| Formula | System | Theory | Remark | Result |
|---|---|---|---|---|
| clean monoclinic ZrO2(-111) | ordered monolayer of the phosphonic acid C6H7O3P (R-PO(OH)2 → RPO3H* + H*, R = phenyl, H* on a surface anion), 2-molecule cell, 4.51 molecules/nm² | rev-vdW-DF2 | this kind of calculation missed its lab check | film thickness from the topmost atom of the uncoated substrate to the topmost atom of the monolayer, ignoring hydrogen 6.3 angstrom |
| SiI3N(CH3)2 on the Mo/Si-terminated (110) surface of tetragonal MoSi2 | - | detailed balance with unit sticking on RPBE//rev-vdW-DF2 | the same calculation in rev-vdW-DF2 missed its lab check on binding energies | log10 of the desorption rate constant in s⁻¹ at 200 °C 7.6; log10 of the desorption rate constant in s⁻¹ at 300 °C 9.4; log10 of the desorption rate constant in s⁻¹ at 400 °C 10.6 |
| single indium solute atom on a substitutional site 4.0 Å below the (110) surface of rhodium | - | BEEF-vdW on rescaled rev-vdW-DF2 geometries | the same calculation in rev-vdW-DF2 missed its lab check on pure metals | E_form(In_Rh) with respect to InH3(g) − 3/2 H2(g) and solid Rh -2.40 eV; seg. energy (ref. like site at depth 5.2 Å, negative favors this site) -0.08 eV |
| Al(111) with 8.2 H per nm² on its terrace | etch step *AlH + *H → AlH2(g) (the Al is an adatom, and takes H from the terrace), 1.10 nm² cell | r²SCAN+rVV10 | not checked against measurements; the open-shell product is less sure | net reaction energy after product desorption 1.72 eV; energy of the desorbed gaseous product relative to its adsorbed state 2.07 eV; negative of the adsorption energy of the gaseous product in its most stable adsorbed form found 2.25 eV |
| aqueous [ZrF3(OH)(H2O)4] | dodecahedral, singlet | ωB97M-V/SMD//B3LYP-D4 with 12 explicit outer waters | - | net IAO charge on the outer-sphere waters 0.08 e |
| amorphous ternary oxide containing indium and gallium in a mole ratio of 3 to 1 | O atom (neighbours Ga at 1.83 Å (which has 4 O), In at 2.09 Å (5 O), In at 2.15 Å (5 O); 3.02 Å from the defect) at an O vacancy (charge 0; the missing O was bonded to 3 In and 1 Ga; nearest metals Ga at 1.5 Å, In at 1.8 Å, In at 2.4 Å, In at 3.3 Å and Ga at 3.3 Å) | LAK with a full core hole on r²SCAN geometries | such values missed their lab check; a learned potential made the glass | O K-edge NEXAFS onset shift referenced to the same atom without the defect -0.65 eV; defect-induced shift of the same atom's O K-edge absorption centroid 0.02 eV |
| m-hafnium dioxide | Tc substitutional on Hf, total magnetic moment 0 μB for q = +3 and 1 μB for q = +2 | HISS | such values missed their lab check | vertical optical emission energy, conduction band to defect, charge +3 before capture 5.03 eV |
| a Si dangling bond (backed by three N) with added H near the interface of SiO2 on Si3N4 (model 2) | 5.4 Å into the amorphous Si3N4 from interface 1 | r2SCAN | one site in one model; this method missed its lab check | d(Si-H), q = 0 1.432 angstrom; harmonic Si-H bond-stretching frequency, q = 0 2579 cm-1; anharmonic Si-H stretch wavenumber, charge state 0 2535 cm-1; harmonic ν̃(Si–D) for defect charge 0 1856 cm-1; anharmonic ν(Si-D), q = 0 1833 cm-1 |